{"compound": "ordered Mg0.8Cd0.2Te", "space_group": "Cm, monoclinic", "system": "neutral point defect V_{Mg} (site 4 of 4), 30-atom cell, from the pure elements", "method": "SOGGA", "energy of formation [eV]": 3.8}